Relaxed structures from a DFT study of Mg at the Σ13 (510)[001] symmetric tilt grain boundary in fcc Al

They can include metastable forms and reference structures, such as a clean host or a free molecule. Learned potentials proposed many of the starting structures, and made any amorphous part.

A periodic cell (203 Al and 1 Mg atoms), relaxed in r2SCAN with the first 30 atoms held:
204
Lattice="11.984 0 0 0 10.1844 0 0 0 27.3918" pbc="T T T"
Al 0.999 0.685 0.149
Al 4.993 0.685 0.149
Al 8.988 0.685 0.149
Al 0.999 6.846 0.127
Al 4.993 6.846 0.127
Al 8.988 6.846 0.127
Al 2.996 8.912 0.15
Al 6.991 8.912 0.15
Al 10.985 8.912 0.15
Al 2.996 4.814 0.486
Al 6.991 4.814 0.486
Al 10.985 4.814 0.486
Al 0.999 2.981 1.488
Al 4.993 2.981 1.488
Al 8.988 2.981 1.488
Al 2.996 0.987 1.898
Al 6.991 0.987 1.898
Al 10.985 0.987 1.898
Al 2.996 7.18 25.396
Al 6.991 7.18 25.396
Al 10.985 7.18 25.396
Al 0.999 9.129 25.543
Al 4.993 9.129 25.543
Al 8.988 9.129 25.543
Al 2.996 1.047 25.821
Al 6.991 1.047 25.821
Al 10.985 1.047 25.821
Al 0.999 3.084 26.283
Al 4.993 3.084 26.283
Al 8.988 3.084 26.283
Al 0.997 9.091 2.146
Al 4.993 9.088 2.145
Al 8.988 9.09 2.146
Al 2.995 7.156 2.308
Al 6.992 7.158 2.311
Al 10.986 7.158 2.311
Al 0.997 5.33 2.738
Al 4.992 5.33 2.738
Al 8.987 5.331 2.737
Al 2.996 3.384 3.291
Al 6.991 3.384 3.291
Al 10.987 3.382 3.292
Al 0.996 1.347 3.768
Al 4.99 1.347 3.768
Al 8.986 1.348 3.766
Al 2.996 9.531 4.085
Al 6.991 9.531 4.086
Al 10.986 9.532 4.086
Al 0.997 7.583 4.412
Al 4.992 7.582 4.412
Al 8.988 7.584 4.413
Al 2.993 5.681 4.79
Al 6.988 5.681 4.79
Al 10.984 5.681 4.79
Al 0.994 3.743 5.223
Al 4.99 3.742 5.223
Al 8.985 3.741 5.224
Al 2.993 1.758 5.644
Al 6.99 1.762 5.639
Al 10.983 1.76 5.641
Al 0.994 9.958 6.029
Al 4.988 9.958 6.028
Al 8.984 9.959 6.024
Al 2.991 7.992 6.397
Al 6.985 7.992 6.396
Al 10.985 7.993 6.396
Al 0.993 6.049 6.79
Al 4.99 6.048 6.79
Al 8.984 6.047 6.788
Al 2.992 4.112 7.176
Al 6.987 4.107 7.178
Al 10.982 4.108 7.178
Al 0.991 2.164 7.582
Al 4.989 2.164 7.582
Al 8.982 2.163 7.59
Al 2.988 0.185 7.969
Al 6.986 0.191 7.963
Al 10.977 0.191 7.962
Al 0.993 8.397 8.347
Al 4.982 8.394 8.347
Al 8.979 8.393 8.329
Al 2.991 6.424 8.749
Al 6.986 6.419 8.744
Al 10.98 6.42 8.745
Al 0.988 4.481 9.189
Al 4.989 4.479 9.187
Al 8.98 4.486 9.194
Al 2.987 2.565 9.529
Al 6.985 2.571 9.546
Al 10.975 2.572 9.547
Al 0.982 0.627 9.891
Al 4.989 0.628 9.892
Al 8.978 0.618 9.903
Al 6.999 8.8 10.229
Al 10.96 8.802 10.228
Al 2.986 8.806 10.277
Al 0.987 6.777 10.698
Al 4.993 6.773 10.696
Al 8.98 6.789 10.7
Al 2.99 4.816 11.182
Al 6.992 4.838 11.208
Al 10.973 4.84 11.209
Al 0.978 3.034 11.681
Al 4.998 3.029 11.677
Al 8.98 3.024 11.683
Al 2.985 1.113 11.813
Al 6.989 1.075 11.833
Al 10.969 1.077 11.834
Al 0.938 9.159 12.064
Al 5.029 9.152 12.065
Al 8.975 9.151 12.118
Al 2.998 7.029 12.587
Al 6.988 7.105 12.584
Al 10.979 7.109 12.582
Al 0.971 1.307 13.846
Al 4.996 1.307 13.847
Al 8.976 1.292 13.847
Al 2.984 3.371 13.805
Al 6.989 3.36 13.808
Al 10.957 3.359 13.808
Mg 2.982 9.488 13.828
Al 6.968 9.511 13.847
Al 10.978 9.513 13.847
Al 0.962 5.352 14.263
Al 5.002 5.354 14.272
Al 8.973 5.383 14.251
Al 2.98 7.163 15.207
Al 6.974 7.218 15.197
Al 10.968 7.217 15.195
Al 0.952 9.217 15.645
Al 5.011 9.216 15.646
Al 8.973 9.211 15.6
Al 2.984 1.125 15.868
Al 6.985 1.105 15.858
Al 10.965 1.106 15.856
Al 0.978 3.033 16.034
Al 4.99 3.035 16.033
Al 8.976 3.036 16.022
Al 2.982 4.845 16.468
Al 6.98 4.867 16.464
Al 10.965 4.865 16.461
Al 0.979 6.807 17.02
Al 4.987 6.809 17.021
Al 8.975 6.82 17.015
Al 2.984 8.846 17.461
Al 6.989 8.843 17.492
Al 10.96 8.842 17.491
Al 0.982 0.666 17.818
Al 4.988 0.665 17.819
Al 8.977 0.659 17.807
Al 2.986 2.605 18.145
Al 6.982 2.612 18.135
Al 10.972 2.612 18.133
Al 0.987 4.512 18.517
Al 4.982 4.513 18.518
Al 8.977 4.517 18.513
Al 2.984 6.456 18.944
Al 6.979 6.454 18.948
Al 10.972 6.453 18.947
Al 0.99 8.434 19.357
Al 4.982 8.434 19.359
Al 8.977 8.434 19.37
Al 2.987 0.232 19.747
Al 10.973 0.235 19.75
Al 6.982 0.235 19.75
Al 0.992 2.203 20.126
Al 4.989 2.204 20.126
Al 8.982 2.203 20.118
Al 2.989 4.149 20.516
Al 6.984 4.148 20.514
Al 10.98 4.147 20.514
Al 0.991 6.089 20.903
Al 4.986 6.089 20.901
Al 8.98 6.089 20.904
Al 2.99 8.032 21.305
Al 6.981 8.033 21.306
Al 10.98 8.032 21.306
Al 0.995 10.005 21.685
Al 4.988 10.005 21.686
Al 8.983 10.007 21.689
Al 2.992 1.802 22.064
Al 6.988 1.803 22.066
Al 10.98 1.803 22.066
Al 0.998 3.777 22.471
Al 4.993 3.777 22.471
Al 8.987 3.776 22.47
Al 2.995 5.715 22.916
Al 6.988 5.716 22.916
Al 10.984 5.715 22.915
Al 0.996 7.628 23.267
Al 4.99 7.628 23.268
Al 8.985 7.628 23.267
Al 2.993 9.579 23.62
Al 6.987 9.579 23.62
Al 10.983 9.58 23.62
Al 0.998 1.394 23.961
Al 4.993 1.393 23.961
Al 8.988 1.394 23.962
Al 2.994 3.417 24.418
Al 6.987 3.417 24.417
Al 10.983 3.417 24.418
Al 1 5.365 24.938
Al 4.995 5.365 24.938
Al 8.989 5.365 24.937

A periodic cell (204 Al atoms), relaxed in r2SCAN with the first 30 atoms held:
204
Lattice="11.984 0 0 0 10.1844 0 0 0 27.3918" pbc="T T T"
Al 0.999 0.685 0.149
Al 4.993 0.685 0.149
Al 8.988 0.685 0.149
Al 0.999 6.846 0.127
Al 4.993 6.846 0.127
Al 8.988 6.846 0.127
Al 2.996 8.912 0.15
Al 6.991 8.912 0.15
Al 10.985 8.912 0.15
Al 2.996 4.814 0.486
Al 6.991 4.814 0.486
Al 10.985 4.814 0.486
Al 0.999 2.981 1.488
Al 4.993 2.981 1.488
Al 8.988 2.981 1.488
Al 2.996 0.987 1.898
Al 6.991 0.987 1.898
Al 10.985 0.987 1.898
Al 2.996 7.18 25.396
Al 6.991 7.18 25.396
Al 10.985 7.18 25.396
Al 0.999 9.129 25.543
Al 4.993 9.129 25.543
Al 8.988 9.129 25.543
Al 2.996 1.047 25.821
Al 6.991 1.047 25.821
Al 10.985 1.047 25.821
Al 0.999 3.084 26.283
Al 4.993 3.084 26.283
Al 8.988 3.084 26.283
Al 0.998 9.092 2.15
Al 4.993 9.091 2.148
Al 8.988 9.09 2.149
Al 2.995 7.159 2.313
Al 6.99 7.157 2.313
Al 10.986 7.158 2.313
Al 0.997 5.331 2.744
Al 4.989 5.331 2.743
Al 8.987 5.331 2.742
Al 2.996 3.385 3.295
Al 6.991 3.385 3.295
Al 10.986 3.385 3.296
Al 0.996 1.352 3.773
Al 4.991 1.352 3.773
Al 8.985 1.352 3.772
Al 2.995 9.537 4.094
Al 6.99 9.537 4.091
Al 10.985 9.536 4.094
Al 0.997 7.588 4.42
Al 4.991 7.586 4.419
Al 8.988 7.585 4.419
Al 2.992 5.683 4.797
Al 6.988 5.684 4.797
Al 10.984 5.684 4.797
Al 0.995 3.747 5.235
Al 4.988 3.747 5.231
Al 8.985 3.747 5.232
Al 2.993 1.769 5.651
Al 6.988 1.768 5.652
Al 10.984 1.768 5.653
Al 0.994 9.966 6.036
Al 4.988 9.967 6.034
Al 8.982 9.968 6.034
Al 2.991 7.998 6.405
Al 6.986 8 6.399
Al 10.981 7.999 6.405
Al 0.993 6.056 6.805
Al 4.986 6.056 6.799
Al 8.985 6.055 6.798
Al 2.991 4.119 7.195
Al 6.986 4.115 7.186
Al 10.981 4.119 7.195
Al 0.991 2.176 7.605
Al 4.986 2.174 7.598
Al 8.981 2.174 7.598
Al 2.99 0.205 7.976
Al 6.984 0.201 7.973
Al 10.977 0.204 7.975
Al 4.981 8.407 8.348
Al 8.982 8.407 8.349
Al 0.989 8.403 8.352
Al 6.983 6.431 8.745
Al 2.986 6.43 8.769
Al 10.982 6.43 8.769
Al 0.99 4.498 9.208
Al 4.988 4.491 9.201
Al 8.976 4.491 9.202
Al 2.986 2.587 9.569
Al 6.982 2.579 9.56
Al 10.977 2.586 9.569
Al 0.988 0.627 9.913
Al 4.981 0.638 9.914
Al 8.979 0.638 9.914
Al 2.986 8.821 10.248
Al 6.98 8.819 10.243
Al 10.975 8.821 10.247
Al 0.989 6.794 10.738
Al 4.996 6.795 10.693
Al 8.967 6.796 10.692
Al 2.989 4.849 11.241
Al 6.985 4.845 11.218
Al 10.977 4.849 11.238
Al 0.988 3.013 11.677
Al 4.981 3.04 11.7
Al 8.982 3.038 11.698
Al 2.988 1.087 11.85
Al 6.98 1.09 11.845
Al 10.972 1.087 11.849
Al 0.985 9.166 12.121
Al 4.988 9.178 12.11
Al 8.966 9.177 12.111
Al 6.985 7.123 12.577
Al 3.06 7.159 12.556
Al 10.907 7.161 12.553
Al 0.985 5.372 13.464
Al 0.985 1.291 13.849
Al 2.982 3.347 13.846
Al 10.973 3.349 13.847
Al 6.975 3.359 13.82
Al 6.975 9.516 13.85
Al 4.982 1.295 13.853
Al 8.973 1.293 13.853
Al 2.982 9.514 13.852
Al 10.969 9.515 13.852
Al 4.97 5.376 14.233
Al 8.98 5.374 14.238
Al 2.905 7.17 15.16
Al 6.973 7.21 15.185
Al 11.042 7.167 15.158
Al 0.983 9.203 15.602
Al 4.971 9.19 15.593
Al 8.979 9.19 15.594
Al 2.981 1.097 15.856
Al 6.978 1.097 15.854
Al 10.974 1.098 15.857
Al 0.986 3.049 16
Al 4.984 3.028 16.022
Al 8.973 3.026 16.023
Al 6.976 4.862 16.447
Al 2.981 4.858 16.463
Al 10.968 4.857 16.467
Al 0.986 6.811 17.035
Al 4.966 6.812 16.988
Al 8.988 6.811 16.987
Al 2.982 8.836 17.465
Al 6.977 8.841 17.465
Al 10.971 8.836 17.464
Al 8.975 0.648 17.796
Al 0.987 0.661 17.793
Al 4.984 0.65 17.796
Al 2.986 2.601 18.132
Al 6.98 2.608 18.126
Al 10.972 2.6 18.134
Al 0.986 4.506 18.507
Al 4.979 4.515 18.501
Al 8.979 4.513 18.5
Al 2.987 6.452 18.948
Al 6.977 6.451 18.924
Al 10.969 6.452 18.949
Al 0.988 8.433 19.354
Al 4.986 8.429 19.352
Al 8.976 8.429 19.351
Al 2.985 0.226 19.737
Al 6.98 0.231 19.737
Al 10.976 0.227 19.737
Al 0.992 2.197 20.117
Al 4.986 2.2 20.11
Al 8.982 2.199 20.109
Al 2.99 4.143 20.51
Al 6.984 4.146 20.502
Al 10.979 4.142 20.51
Al 0.991 6.086 20.901
Al 4.988 6.085 20.894
Al 8.977 6.085 20.893
Al 2.989 8.029 21.301
Al 6.984 8.028 21.295
Al 10.978 8.029 21.301
Al 0.994 10.004 21.68
Al 4.989 10.002 21.678
Al 8.985 10.002 21.678
Al 2.993 1.798 22.057
Al 6.986 1.798 22.058
Al 10.98 1.798 22.057
Al 0.997 3.774 22.465
Al 4.993 3.773 22.462
Al 8.986 3.772 22.462
Al 2.995 5.712 22.911
Al 6.988 5.713 22.911
Al 10.983 5.712 22.911
Al 0.996 7.625 23.266
Al 4.991 7.627 23.264
Al 8.985 7.627 23.264
Al 2.994 9.578 23.618
Al 6.988 9.577 23.615
Al 10.982 9.577 23.618
Al 0.999 1.391 23.958
Al 4.993 1.391 23.958
Al 8.987 1.391 23.956
Al 2.993 3.413 24.413
Al 6.988 3.413 24.412
Al 10.982 3.413 24.412
Al 1.001 5.363 24.936
Al 4.996 5.363 24.932
Al 8.989 5.363 24.933

A slab (204 Al and 1 Mg atoms), relaxed in r2SCAN with the first 30 atoms held:
205
Lattice="11.984 0 0 0 10.1844 0 0 0 39.64" pbc="T T F"
Al 2.999 7.162 18.449
Al 6.994 7.162 18.449
Al 10.988 7.162 18.449
Al 1.002 9.094 18.593
Al 4.996 9.094 18.593
Al 8.991 9.094 18.593
Al 2.999 0.992 18.834
Al 6.994 0.992 18.834
Al 10.988 0.992 18.834
Al 1.002 2.989 19.259
Al 4.996 2.989 19.259
Al 8.991 2.989 19.259
Al 2.999 4.817 20.253
Al 6.994 4.817 20.253
Al 10.988 4.817 20.253
Al 1.002 0.695 20.604
Al 4.996 0.695 20.604
Al 8.991 0.695 20.604
Al 1.002 6.855 20.649
Al 4.996 6.855 20.649
Al 8.991 6.855 20.649
Al 2.999 8.909 20.614
Al 6.994 8.909 20.614
Al 10.988 8.909 20.614
Al 1.002 3.091 21.874
Al 4.996 3.091 21.874
Al 8.991 3.091 21.874
Al 2.999 1.053 22.342
Al 6.994 1.053 22.342
Al 10.988 1.053 22.342
Al 2.991 9.674 6.608
Al 6.986 9.674 6.61
Al 10.982 9.674 6.609
Al 0.996 1.361 6.864
Al 4.99 1.361 6.864
Al 8.985 1.362 6.865
Al 2.992 3.33 7.238
Al 6.987 3.331 7.238
Al 10.983 3.33 7.239
Al 0.996 5.275 7.619
Al 4.989 5.275 7.62
Al 8.986 5.275 7.62
Al 2.994 7.257 7.934
Al 6.989 7.258 7.937
Al 10.984 7.257 7.934
Al 0.997 9.21 8.47
Al 4.99 9.21 8.47
Al 8.986 9.211 8.47
Al 2.994 1.003 8.889
Al 6.988 1.004 8.889
Al 10.983 1.004 8.889
Al 0.997 2.943 9.239
Al 4.991 2.943 9.238
Al 8.986 2.943 9.238
Al 2.993 4.892 9.611
Al 6.988 4.892 9.611
Al 10.983 4.892 9.611
Al 0.996 6.836 9.974
Al 4.99 6.837 9.975
Al 8.985 6.837 9.974
Al 2.991 8.775 10.412
Al 6.986 8.775 10.412
Al 10.98 8.775 10.411
Al 0.995 0.561 10.829
Al 4.989 0.56 10.829
Al 8.984 0.56 10.828
Al 2.993 2.539 11.215
Al 6.988 2.539 11.215
Al 10.982 2.539 11.216
Al 0.996 4.486 11.601
Al 4.991 4.487 11.6
Al 8.985 4.486 11.6
Al 2.993 6.43 11.969
Al 6.988 6.43 11.969
Al 10.982 6.43 11.969
Al 0.994 8.381 12.363
Al 4.989 8.381 12.364
Al 8.984 8.381 12.362
Al 2.991 0.164 12.756
Al 6.987 0.164 12.756
Al 10.981 0.164 12.756
Al 0.996 2.144 13.157
Al 4.991 2.145 13.157
Al 8.985 2.145 13.157
Al 2.996 4.11 13.572
Al 6.991 4.11 13.572
Al 10.985 4.109 13.572
Al 0.998 6.059 13.96
Al 4.993 6.06 13.959
Al 8.987 6.059 13.958
Al 2.995 7.997 14.334
Al 6.99 7.996 14.335
Al 10.984 7.997 14.334
Al 1 9.954 14.707
Al 4.994 9.954 14.707
Al 8.989 9.954 14.707
Al 2.999 1.756 15.092
Al 6.993 1.756 15.091
Al 10.988 1.756 15.092
Al 1.001 3.736 15.524
Al 4.996 3.737 15.522
Al 8.991 3.737 15.521
Al 2.998 5.687 15.954
Al 6.993 5.686 15.953
Al 10.988 5.687 15.955
Al 0.999 7.591 16.321
Al 4.995 7.59 16.321
Al 8.989 7.59 16.321
Al 2.997 9.533 16.644
Al 6.991 9.534 16.645
Al 10.986 9.533 16.645
Al 1 1.348 16.965
Al 4.995 1.349 16.966
Al 8.988 1.349 16.965
Al 2.998 3.385 17.447
Al 6.992 3.385 17.447
Al 10.987 3.385 17.448
Al 1 5.338 18.014
Al 4.995 5.337 18.011
Al 8.991 5.337 18.011
Al 1.001 9.134 22.615
Al 4.997 9.133 22.616
Al 8.988 9.133 22.616
Al 2.995 7.191 22.779
Al 6.99 7.187 22.777
Al 10.986 7.191 22.779
Al 0.999 5.373 23.225
Al 4.99 5.372 23.227
Al 8.991 5.371 23.227
Al 2.998 3.422 23.74
Al 6.993 3.424 23.735
Al 10.989 3.422 23.739
Al 1.001 1.399 24.204
Al 4.996 1.394 24.2
Al 8.991 1.396 24.201
Al 3.001 9.586 24.541
Al 6.995 9.584 24.543
Al 10.989 9.585 24.542
Al 1.002 7.641 24.897
Al 4.996 7.64 24.896
Al 8.992 7.639 24.895
Al 2.996 5.723 25.249
Al 6.991 5.726 25.247
Al 10.987 5.724 25.248
Al 1 3.784 25.695
Al 4.996 3.781 25.689
Al 8.989 3.782 25.689
Al 2.997 1.804 26.105
Al 6.991 1.803 26.097
Al 10.985 1.804 26.104
Al 0.997 10.014 26.492
Al 4.99 10.009 26.491
Al 8.988 10.009 26.492
Al 2.994 8.044 26.873
Al 6.989 8.041 26.869
Al 10.983 8.044 26.873
Al 0.999 6.093 27.262
Al 4.997 6.092 27.26
Al 8.984 6.092 27.26
Al 2.998 4.141 27.669
Al 6.991 4.138 27.657
Al 10.985 4.141 27.668
Al 4.992 2.186 28.048
Al 8.989 2.186 28.047
Al 0.998 2.192 28.053
Al 2.996 0.23 28.44
Al 6.989 0.235 28.431
Al 10.982 0.23 28.44
Al 4.988 8.443 28.826
Al 8.988 8.443 28.826
Al 0.996 8.463 28.816
Al 2.999 6.48 29.213
Al 6.989 6.481 29.23
Al 10.979 6.481 29.212
Al 5.008 4.534 29.647
Al 8.972 4.534 29.647
Al 0.998 4.539 29.674
Al 2.995 2.592 30.049
Al 6.99 2.581 30.029
Al 10.987 2.592 30.048
Al 0.998 0.639 30.415
Al 4.994 0.636 30.407
Al 8.985 0.638 30.407
Al 2.997 8.887 30.772
Al 6.99 8.884 30.763
Al 10.981 8.886 30.771
Al 0.998 6.94 31.133
Al 4.983 6.907 31.189
Al 8.996 6.907 31.189
Al 3.053 4.955 31.657
Al 6.99 4.954 31.701
Al 10.928 4.955 31.657
Al 5.005 2.967 32.018
Al 8.977 2.967 32.018
Al 0.999 2.99 32.067
Al 3.005 1.022 32.409
Al 6.989 1.031 32.409
Al 10.973 1.025 32.407
Al 0.997 9.28 32.772
Al 5.009 9.257 32.792
Al 8.968 9.255 32.791
Al 6.989 7.361 33.038
Al 3.012 7.38 33.088
Al 10.966 7.38 33.089
Mg 0.998 5.438 33.673

A slab (203 Al and 1 Mg atoms), relaxed in r2SCAN with the first 30 atoms held:
204
Lattice="11.984 0 0 0 10.1844 0 0 0 39.64" pbc="T T F"
Al 2.999 7.162 18.449
Al 6.994 7.162 18.449
Al 10.988 7.162 18.449
Al 1.002 9.094 18.593
Al 4.996 9.094 18.593
Al 8.991 9.094 18.593
Al 2.999 0.992 18.834
Al 6.994 0.992 18.834
Al 10.988 0.992 18.834
Al 1.002 2.989 19.259
Al 4.996 2.989 19.259
Al 8.991 2.989 19.259
Al 2.999 4.817 20.253
Al 6.994 4.817 20.253
Al 10.988 4.817 20.253
Al 1.002 0.695 20.604
Al 4.996 0.695 20.604
Al 8.991 0.695 20.604
Al 1.002 6.855 20.649
Al 4.996 6.855 20.649
Al 8.991 6.855 20.649
Al 2.999 8.909 20.614
Al 6.994 8.909 20.614
Al 10.988 8.909 20.614
Al 1.002 3.091 21.874
Al 4.996 3.091 21.874
Al 8.991 3.091 21.874
Al 2.999 1.053 22.342
Al 6.994 1.053 22.342
Al 10.988 1.053 22.342
Al 2.991 9.678 6.606
Al 6.987 9.678 6.607
Al 10.981 9.678 6.606
Al 0.995 1.364 6.86
Al 4.99 1.365 6.862
Al 8.984 1.366 6.86
Al 2.992 3.333 7.235
Al 6.987 3.332 7.235
Al 10.981 3.332 7.235
Al 0.995 5.277 7.616
Al 4.991 5.277 7.616
Al 8.985 5.277 7.616
Al 2.994 7.261 7.933
Al 6.989 7.261 7.932
Al 10.984 7.261 7.933
Al 0.996 9.214 8.468
Al 4.991 9.214 8.468
Al 8.986 9.214 8.469
Al 2.993 1.007 8.886
Al 6.988 1.007 8.887
Al 10.983 1.006 8.886
Al 0.996 2.946 9.236
Al 4.991 2.946 9.236
Al 8.986 2.945 9.236
Al 2.993 4.895 9.608
Al 6.988 4.894 9.608
Al 10.983 4.894 9.608
Al 0.995 6.839 9.971
Al 4.991 6.839 9.971
Al 8.985 6.839 9.972
Al 2.991 8.778 10.409
Al 6.986 8.777 10.409
Al 10.98 8.777 10.409
Al 0.994 0.563 10.827
Al 4.989 0.563 10.826
Al 8.984 0.563 10.827
Al 2.993 2.541 11.213
Al 6.987 2.541 11.214
Al 10.982 2.541 11.214
Al 0.995 4.488 11.598
Al 4.99 4.488 11.598
Al 8.985 4.488 11.599
Al 2.992 6.432 11.966
Al 6.987 6.432 11.967
Al 10.982 6.432 11.967
Al 0.994 8.383 12.36
Al 4.989 8.383 12.36
Al 8.983 8.383 12.361
Al 2.992 0.166 12.755
Al 6.987 0.166 12.754
Al 10.982 0.165 12.755
Al 0.996 2.146 13.155
Al 4.991 2.147 13.155
Al 8.985 2.146 13.157
Al 2.996 4.111 13.57
Al 6.99 4.111 13.571
Al 10.986 4.111 13.571
Al 0.998 6.061 13.957
Al 4.992 6.061 13.957
Al 8.988 6.061 13.958
Al 2.995 7.997 14.332
Al 6.989 7.997 14.333
Al 10.985 7.997 14.333
Al 1 9.954 14.706
Al 4.994 9.955 14.706
Al 8.989 9.955 14.706
Al 2.999 1.757 15.091
Al 6.993 1.756 15.091
Al 10.988 1.756 15.092
Al 1.002 3.737 15.521
Al 4.997 3.737 15.521
Al 8.991 3.737 15.522
Al 2.999 5.688 15.952
Al 6.992 5.688 15.953
Al 10.988 5.688 15.953
Al 1 7.59 16.32
Al 4.994 7.59 16.32
Al 8.989 7.59 16.322
Al 2.997 9.532 16.645
Al 6.991 9.532 16.645
Al 10.986 9.531 16.645
Al 1 1.348 16.965
Al 4.994 1.348 16.965
Al 8.989 1.348 16.965
Al 2.998 3.386 17.447
Al 6.992 3.386 17.448
Al 10.988 3.386 17.448
Al 1.001 5.339 18.012
Al 4.996 5.338 18.011
Al 8.99 5.337 18.011
Al 1 9.133 22.618
Al 4.996 9.132 22.617
Al 8.99 9.134 22.618
Al 2.996 7.185 22.774
Al 6.991 7.189 22.777
Al 10.985 7.189 22.779
Al 0.998 5.37 23.226
Al 4.994 5.37 23.224
Al 8.988 5.372 23.23
Al 2.998 3.42 23.742
Al 6.993 3.422 23.735
Al 10.987 3.421 23.736
Al 1 1.393 24.2
Al 4.997 1.394 24.201
Al 8.991 1.391 24.203
Al 3 9.581 24.542
Al 6.993 9.582 24.544
Al 10.99 9.582 24.545
Al 1.003 7.636 24.898
Al 4.995 7.636 24.897
Al 8.992 7.636 24.897
Al 2.997 5.72 25.253
Al 6.99 5.721 25.251
Al 10.988 5.721 25.252
Al 1 3.779 25.691
Al 4.994 3.779 25.691
Al 8.989 3.777 25.692
Al 2.996 1.793 26.104
Al 6.988 1.798 26.101
Al 10.988 1.797 26.101
Al 0.998 10.002 26.494
Al 4.991 10.002 26.495
Al 8.986 10.002 26.495
Al 2.994 8.037 26.874
Al 6.989 8.032 26.874
Al 10.984 8.032 26.873
Al 1 6.086 27.271
Al 4.992 6.086 27.27
Al 8.988 6.083 27.269
Al 2.996 4.136 27.665
Al 6.993 4.137 27.662
Al 10.985 4.136 27.663
Al 1.002 2.182 28.046
Al 4.989 2.182 28.045
Al 8.988 2.179 28.045
Al 2.994 0.213 28.45
Al 6.99 0.231 28.428
Al 10.982 0.23 28.43
Al 0.993 8.44 28.823
Al 4.991 8.44 28.822
Al 8.984 8.436 28.822
Al 2.994 6.475 29.235
Al 6.986 6.473 29.236
Al 10.988 6.472 29.236
Al 0.992 4.529 29.66
Al 5 4.529 29.662
Al 8.987 4.535 29.665
Al 2.996 2.585 30.037
Al 6.992 2.579 30.029
Al 10.981 2.577 30.029
Al 0.996 0.636 30.398
Al 4.993 0.637 30.398
Al 8.987 0.623 30.412
Al 2.994 8.87 30.802
Al 6.995 8.876 30.762
Al 10.978 8.875 30.762
Al 1.008 6.908 31.182
Al 4.982 6.909 31.181
Al 8.986 6.895 31.186
Al 2.997 4.915 31.67
Al 6.979 4.947 31.709
Al 10.995 4.946 31.71
Al 0.988 2.945 32.018
Al 5.004 2.946 32.019
Al 8.988 2.983 32.014
Al 2.994 1.008 32.411
Al 7.019 1.032 32.401
Al 10.952 1.032 32.4
Al 8.985 9.217 32.794
Al 0.943 9.295 32.76
Al 5.043 9.294 32.761
Al 6.965 7.349 33.047
Al 11.008 7.348 33.046
Mg 2.995 7.328 33.306
